Computed values

TiNi$_5$Si (P4/mmm, #123), $\mathrm{Ni_{Ti}}^{0}$, 28-atom cell, from the pure elements by DFT (r2SCAN) -> formation energy E$_f$ 2.28 eV
Cd7ZnS2Se6 (Pm), neutral S vacancy (next to 4 Cd), 32-atom cell, from the pure elements by DFT (r2SCAN) -> formation energy E$_f$ 2.97 eV
Sr5Ga5Bi (P-6m2), neutral Sr vacancy (14-fold site), 33-atom cell, from the pure elements by SG4 (remark: doubtful: it includes the strain energy of another functional's geometry) -> formation energy E$_f$ 0.90 eV
Ta3MoS7Se (R3m), neutral N interstitial, 36-atom cell, from the pure elements by rVV10 -> formation energy E$_f$ 1.46 eV
SnSi$_4$C$_2$Ge$_3$ (Cm, #8), $\mathrm{C_{Si}}^{0}$ (next to 1 C), 30-atom cell, from the pure elements by PET-OMat-S (machine-learned potential) -> formation energy E$_f$ 1.64 eV
YScO2 (R-3m), neutral O interstitial, 28-atom cell, from the pure elements by DFT (PBEsol) -> formation energy E$_f$ -5.68 eV
Co$_5$Ni$_3$Cu$_2$ (Pm, #6), $\mathrm{Ni_{Cu}}^{0}$ (next to 8 Co, 2 Cu and 2 Ni), 40-atom cell, from the pure elements by DFT (PBEsol) (remark: doubtful: it relaxed to a cell whose proportions differ from the given one's by over 8%) -> formation energy E$_f$ -0.39 eV
Sn$_6$Ge$_5$Si (P3m1, #156), $\mathrm{Va_{Ge}}^{0}$ (site 2 of 5), 36-atom cell, from the pure elements by PET-MAD-S 1.6 (machine-learned potential) -> formation energy E$_f$ 0.50 eV
Hf$_2$ZrSn$_2$Se$_{10}$ (P$\bar{1}$, #2), $\mathrm{Zr_{Hf}}^{0}$, 30-atom cell, from the pure elements by HSE06+D3(BJ) (remark: doubtful: it includes the strain energy of another functional's geometry) -> formation energy E$_f$ -0.03 eV
Sc$_2$HfRu$_3$ (P4/mmm, #123), $\mathrm{Va_{Sc}}^{0}$, 24-atom cell, from the pure elements by hybrid DFT (HSE06) (remark: doubtful: it includes the strain energy of another functional's geometry) -> formation energy E$_f$ 5.98 eV
TaCo$_4$Ag (F$\bar{4}$3m, #216), $\mathrm{Ag_{Ta}}^{0}$, 24-atom cell, from the pure elements by SevenNet-0 (machine-learned potential) -> formation energy E$_f$ 1.38 eV
Sc$_2$HfZn$_6$ (P6/mmm, #191), $\mathrm{Hf_{Sc}}^{0}$, 27-atom cell, from the pure elements by AM05 (remark: doubtful: it includes the strain energy of another functional's geometry) -> formation energy E$_f$ 0.38 eV
Hf$_3$ZrC$_2$N$_2$ (R3m, #160), $\mathrm{Va_{Hf}}^{0}$ (site 3 of 3), 32-atom cell, from the pure elements by DFT (PBEsol) -> formation energy E$_f$ 5.98 eV
FeCoSi (P-62m), neutral Fe vacancy, 27-atom cell, from the pure elements by DFT (PBEsol) -> formation energy E$_f$ 1.49 eV
Zr$_{10}$In$_3$Bi$_3$ (P$\bar{6}$2m, #189), $\mathrm{Zr_{Bi}}^{0}$, 32-atom cell, from the pure elements by DFT (r2SCAN) -> formation energy E$_f$ 1.67 eV
CaCoMnGe$_2$ (I$\bar{4}$m2, #119), $\mathrm{Ge_{Mn}}^{0}$, 25-atom cell, from the pure elements by DFT (PBEsol) -> formation energy E$_f$ 1.15 eV
AlBN$_2$ (P3m1, #156), $\mathrm{N_{Al}}^{0}$, 36-atom cell, from the pure elements by DFT (r2SCAN) -> formation energy E$_f$ 7.40 eV
LaAg$_4$Sn (F$\bar{4}$3m, #216), $\mathrm{Sn_{Ag}}^{0}$, 24-atom cell, from the pure elements by OFR2 (remark: doubtful: it includes the strain energy of another functional's geometry) -> formation energy E$_f$ 0.16 eV
Ca$_5$TaN$_4$F$_2$ (Amm2, #38), $\mathrm{Va_{N}}^{0}$ (4-fold site), 36-atom cell, from the pure elements by hybrid DFT (HSE06) (remark: doubtful: it includes the strain energy of another functional's geometry) -> formation energy E$_f$ 2.76 eV
LaHfNbN3 (P21/m), neutral Hf-on-Nb antisite, 24-atom cell, from the pure elements by DFT (r2SCAN) -> formation energy E$_f$ -0.75 eV
NbW$_3$Si$_8$ (P4/mmm, #123), $\mathrm{Va_{Si}}^{0}$ (site 4 of 4), 48-atom cell, from the pure elements by MS-B86bl (remark: doubtful: it includes the strain energy of another functional's geometry) -> formation energy E$_f$ 2.91 eV
Ga$_5$Al$_3$P$_5$As$_3$ (P1, #1), $\mathrm{Va_{Ga}}^{0}$ (site 3 of 5), 32-atom cell, from the pure elements by PBEsol+D3(BJ) (remark: doubtful: it includes the strain energy of another functional's geometry) -> formation energy E$_f$ 2.65 eV
Zr2Ti3C5 (R-3m), neutral O interstitial, 40-atom cell, from the pure elements by r²SCAN+D3(BJ)-ATM -> formation energy E$_f$ 0.91 eV
Pt$_3$SeS$_3$Te$_2$ (P3m1, #156), $\mathrm{S_{i}}^{0}$, 36-atom cell, from the pure elements by r²SCAN+D3(BJ) -> formation energy E$_f$ 1.30 eV
Y4In2O (I4/mmm), neutral Y-on-In antisite, 35-atom cell, from the pure elements by hybrid DFT (HSE06) (remark: doubtful: it includes the strain energy of another functional's geometry) -> formation energy E$_f$ 3.69 eV
CuC$_4$N$_2$H$_4$Cl$_2$, $\mathrm{Va_{Cl}}^{0}$ in a sheet, 26-atom cell, from the pure elements by r²SCAN+rVV10 -> formation energy E$_f$ 1.69 eV
Ba2WAlO6 (I4/mmm), neutral O vacancy, 30-atom cell, from the pure elements by DFT (PBEsol) -> formation energy E$_f$ 6.14 eV
Nb$_5$S$_2$ (P$\bar{1}$, #2), $\mathrm{S_{Nb}}^{0}$ (13-fold site), 28-atom cell, Nb-rich by hybrid DFT (HSE06) (remark: doubtful: it includes the strain energy of another functional's geometry) -> formation energy E$_f$ 2.65 eV
CdZn$_7$S$_6$Te$_2$ (Cm, #8), $\mathrm{Li_{i}}^{0}$, 32-atom cell, from the pure elements by SevenNet-0 (machine-learned potential) -> formation energy E$_f$ -0.69 eV
SrNi2Ge (P63/mmc), neutral Ni vacancy, 32-atom cell, from the pure elements by BEEF-vdW (remark: doubtful: it includes the strain energy of another functional's geometry) -> formation energy E$_f$ 0.47 eV
Ge2HfTiO6 (R3m), neutral Ge vacancy (site 1 of 2), 40-atom cell, from the pure elements by LAK (remark: doubtful: it includes the strain energy of another functional's geometry) -> formation energy E$_f$ 2.82 eV
YNi$_4$Sb$_2$ (P4$_2$/mnm, #136), $\mathrm{Va_{Sb}}^{0}$, 28-atom cell, from the pure elements by hybrid DFT (HSE06) (remark: doubtful: it includes the strain energy of another functional's geometry) -> formation energy E$_f$ 2.53 eV